GGA-PBEsol predicts that CaMg2As2 (P-3m1) has an E_form of -0.94 eV atom⁻¹.